Calculated properties

transition-state theory on optB88-vdW//r2SCAN+rVV10 run on SiC (4H polytype, (0001) surface, one OH bound to each top Si), reaction O-H* + SiMe3(NMe2) → O-SiMe3* + HNMe2 (SiMe3(NMe2) = (dimethylamino)trimethylsilane), 0.98 nm² cell, gas at 10 Pa (remark: r2SCAN+rVV10 missed its lab check on sticking probabilities; a higher saddle may lie on the way; on the hexagonally stacked one of this polytype's two terraces) finished: log10 of the net rate per site in s⁻¹, ignoring competing reactions (150 °C) = -17.4, log10 of the net rate per site in s⁻¹, ignoring competing reactions (250 °C) = -15.1, log10 of the net rate per site in s⁻¹, ignoring competing reactions (350 °C) = -13.5, log10 of the net rate per site in s⁻¹, ignoring competing reactions (450 °C) = -12.3
LDA run on wurtzite AlN with 16.7% Mg and 16.7% Hf on the cation sublattice, stress-free, one quasi-random Al32Mg8Hf8N48 cell (remark: not checked against measurements) finished: lattice constant a = 3.219 Å, lattice constant c = 4.985 Å